First-principles data

formula & space group & functional & remark & highest phonon wavenumber at q = 0 (without LO–TO splitting) [cm⁻¹] \\
\hline
SnCSi2Se8 & No. 156 & SevenNet-l3i5 (machine-learned potential) & without LO-TO splitting & 563 \\